{"formula": "AlB2-type CrB2(10-11) surface", "xc": "r²SCAN", "surface energy per unit area [J/m²]": 2.14}
{"formula": "LaTa3O9(101) surface", "sg": "Pnma, orthorhombic", "xc": "r²SCAN", "surface energy per unit area [J/m²]": 1.13}
{"formula": "SrIn2O4", "sg": "Pnma", "case": "(001) surface", "xc": "r²SCAN", "surface energy per unit area [J/m²]": 1.22}
{"formula": "MnCo3Si4(3-1-21) surface", "sg": "R3, rhombohedral", "xc": "r²SCAN", "surface energy per unit area [J/m²]": 2.04}
{"formula": "ordered Sn0.25Si0.75(110) surface", "sg": "P-4m2, tetragonal", "xc": "r²SCAN+rVV10", "surface energy per unit area [J/m²]": 1.21}
{"formula": "Sc12Cu5In(010) surface", "sg": "Immm, orthorhombic", "xc": "r²SCAN", "surface energy per unit area [J/m²]": 1.47}
{"formula": "GdTh5(131) surface", "sg": "Cmmm, orthorhombic", "xc": "r²SCAN", "surface energy per unit area [J/m²]": 1.02}
{"formula": "FeCo2", "sg": "P-3m1", "case": "(11-20) surface", "xc": "r²SCAN", "surface energy per unit area [J/m²]": 2.57}
{"formula": "MgGaAlSe4(211) surface", "sg": "I-4, tetragonal", "xc": "r²SCAN", "surface energy per unit area [J/m²]": 0.57}
{"formula": "Zr2Al(103) surface", "sg": "I4/mcm, tetragonal", "xc": "r²SCAN", "surface energy per unit area [J/m²]": 1.94}
{"formula": "NaAlSe2(110) surface", "sg": "I-42d, tetragonal", "xc": "r²SCAN", "surface energy per unit area [J/m²]": 0.48}
{"formula": "CaAg5In(001) surface", "sg": "Pnma, orthorhombic", "xc": "r²SCAN", "surface energy per unit area [J/m²]": 0.91}
{"formula": "YNiP(11-28) surface", "sg": "P6_3/mmc, hexagonal", "case": "no spin", "xc": "r²SCAN", "surface energy per unit area [J/m²]": 1.56}
{"formula": "La4Pb3(310) surface", "sg": "I-43d, cubic", "xc": "r²SCAN", "surface energy per unit area [J/m²]": 0.91}
{"formula": "MgNiAl4", "sg": "Pmma", "case": "(012) surface, no spin", "xc": "r²SCAN", "surface energy per unit area [J/m²]": 1.11}
{"formula": "PdSi29N40(100) surface", "sg": "P1, triclinic", "xc": "r²SCAN", "surface energy per unit area [J/m²]": 2.33}